BPF6 (Cm) by r2SCAN+rVV10 -> average volume per atom 15 Å³/atom
In4N5Sc (Pmc21) by DFT (r2SCAN) -> average volume per atom 15 Å³/atom
N4NaTaW (P4/nmm) by DFT (r2SCAN) -> average volume per atom 13 Å³/atom
BiTiSiO5 (P4/nmm) by r2SCAN+U+rVV10 -> average volume per atom 16 Å³/atom
GdIn3O6 (Pca21) by DFT (r2SCAN) -> average volume per atom 13 Å³/atom
Y3SiH4 (P4/mmm) by DFT (r2SCAN) -> average volume per atom 14 Å³/atom
ScCoPdIn (P4/nmm) by r2SCAN+rVV10 -> average volume per atom 16 Å³/atom
BMn3Nb3Si2 (P-62m) by DFT (r2SCAN) -> average volume per atom 13 Å³/atom